Q: What does DFT-r2SCAN give for an In atom occupying a Sn lattice site in tetragonal SnGe<sub>5</sub>Si<sub>2</sub> [No. 82] (20% In)?
A: The theoretical largest energy gap near the Fermi level is 0.387 eV and the theoretical ε(lowest unoccupied) − ε(highest occupied) is 0.000 eV.

Task: estimate the DFT (LDA) result for a Bi atom occupying a S lattice site (next to 1 Sb) in a sheet of SbS<sub>2</sub> (1 in 20) (remark: doubtful: the cells may differ in a second way, such as a distortion that only some of them made, so their differences needn't come from the stated change).
Answer: ionization energy 4.89 eV

Task: estimate the DFT-PBEsol result for a neutral vacant Al site (site 1 of 5) in monoclinic InAl<sub>7</sub>PAs<sub>7</sub> [No. 8] (32-atom cell, from the pure elements).
Answer: formation energy 3.84 eV

Q: What does mBEEF give for the (11-20) surface of Ni3GeSi [P-6m2] (11.4 Å film)?
A: The electronic density of states near the Fermi level (within about 0.2 eV) is 0.505 states/eV per atom.

Q: What does DFT-PBEsol give for the (110) tetragonal SrH<sub>4</sub>N<sub>2</sub> surface [No. 141] (7.7 Å film)?
A: The theoretical direct band gap is 2.525 eV.

Q: What does optB88-vdW give for Mn substituting for Zr in rock-salt ZrC [Fm-3m] (1 in 16) (remark: doubtful: it includes the strain energy of another functional's geometry)?
A: The substitutional energy is 3.85 eV.

Q: What does DFT-r2SCAN give for the (001) surface of Ni2GeSi [P21/m] (17.0 Å film)?
A: The work function Φ is 4.56 eV.

Task: estimate the DFT (LDA) result for the (11-20) hexagonal TiCrAlC surface [No. 187] (4.4 Å film).
Answer: work function Φ 3.75 eV

Task: estimate the rev-vdW-DF2 result for monoclinic HfZrSnS<sub>2</sub>Se<sub>4</sub> [No. 8].
Answer: mixing energy relative to Hf<sub>2</sub>SnS<sub>2</sub>Se<sub>4</sub> and Zr<sub>2</sub>SnS<sub>2</sub>Se<sub>4</sub> in the P3m1 structure 0.283 meV atom⁻¹

Q: What does optB88-vdW give for In7N2PAs4 [Imm2] (remark: doubtful: it includes the strain energy of another functional's geometry)?
A: The formation energy per atom is -0.02 eV atom⁻¹.

Q: What does PET-OMAD-S (machine-learned potential) give for orthorhombic Ag<sub>3</sub>Au<sub>5</sub>Sn [No. 44]?
A: The speed of sound (shear waves, polycrystal) is 1.194 km/s and the Debye temperature derived from elastic moduli is 155.5 K.

Task: estimate the DFT-HSE06 result for the (110) surface of Sc3Zn2Ga [P4/mmm] (7.0 Å film).
Answer: electronic density of states near the Fermi level (within about 0.2 eV) 0.674 states/eV per atom

Q: What does EAM (force field) give for the (100) tetragonal AgCuAl surface [No. 107] (7.8 Å film)?
A: The specific surface energy is 1.27 J m⁻².

Q: What does DFT-r2SCAN give for orthorhombic Cd<sub>8</sub>S<sub>3</sub>O<sub>2</sub>SeTe<sub>2</sub> [No. 25]?
A: The theoretical band-gap energy is 0.00 eV.

Q: What does DFT-r2SCAN give for a neutral Ir vacancy in IrCo5Al2 [Amm2] (32-atom cell, from the pure elements) (remark: doubtful: the cells may differ in a second way, such as a distortion that only some of them made, so their differences needn't come from the stated change)?
A: The formation energy is 1.69 eV.

Task: estimate the sX-LDA result for the (100) surface of Cd2HgTe3 [Pmn21] (9.2 Å film).
Answer: theoretical band-gap energy 1.57 eV

Q: What does DFT (LDA) give for a neutral vacant Te site in monoclinic TeSe<sub>2</sub> [No. 5] (24-atom cell, Te-rich) (remark: doubtful: it includes the strain energy of another functional's geometry)?
A: The formation energy is 1.59 eV.

Q: What does DFT-r2SCAN give for an Au atom occupying a Pd lattice site in orthorhombic ScPtPdNi [No. 47] (1 in 8)?
A: The unit-cell edge length a is 3.797 Å, the lattice parameter b is 3.945 Å, the c-axis length is 3.944 Å, the doped-site bond distance d<sub>avg</sub>, averaged over the 12 nearest neighbours is 2.775 Å and the relative change in volume per atom is 0.483 %.

Q: What does DFT (LDA) give for a neutral Ge vacancy (site 3 of 3) in Ca2Cu3ZnGe4 [P-4m2] (30-atom cell)?
A: The electronic density of states near the Fermi level (within about 0.4 eV) is 0.395 states/eV per atom.

Q: What does DFT-PBEsol give for a (100) film of Ta4Cr (about 7 Å thick ({210} on the underlying cubic axes), with Nb for the outermost Ta)?
A: The electronic density of states near the Fermi level (within about 0.2 eV) is 1.246 states/eV per atom.

Q: What does DFT-r2SCAN give for the (100) tetragonal ScRu<sub>4</sub>Sn<sub>3</sub> surface [No. 139] (9.0 Å film)?
A: The specific surface energy is 1.65 J m⁻².

Task: estimate the DFT-PBEsol result for orthorhombic Eu<sub>2</sub>MgZnAl<sub>6</sub> [No. 21].
Answer: atomic volume 20.7 Å³ per atom

Q: What does DFT-r2SCAN give for the (001) monoclinic YRuO<sub>4</sub> surface [No. 14] (7.2 Å film)?
A: The electronic density of states near the Fermi level (within about 0.2 eV) is 0.392 states/eV per atom.

Q: What does DFT-HSE06 give for orthorhombic Sr<sub>3</sub>Pd<sub>2</sub>Al<sub>9</sub> [No. 71]?
A: The electronic density of states near the Fermi level (within about 0.4 eV) is 0.322 states/eV per atom.